Calculated properties

DFT-HSE06 predicts that the Cd(Cs) defect in CsYCdSe3 [Cmcm] has a transition level (−/+) above Ev of 1.65 eV and a transition level (−/+) below Ec of 1.49 eV.